Simulation summary

With strained cells' levels (r2SCAN, without spin-orbit coupling), we obtain for Cu2CdGeTeS3 (space group Cm) a deformation potential E_def of the valence band of 1.9 eV. Calculations on Ga4SiSb2Te (space group I-42m) with strained cells' levels (r2SCAN, without spin-orbit coupling) yield a deformation potential E_def of the valence band of 2.0 eV. With strained cells' levels (r2SCAN, without spin-orbit coupling), we obtain for AgCd2AlS4 (space group I-42m, tetragonal) a deformation potential E_def of the valence band of 1.2 eV. With strained cells' levels (r2SCAN, without spin-orbit coupling), we obtain for Cd4BeSe5 (space group I-4) a deformation potential E_def of the valence band of 1.5 eV.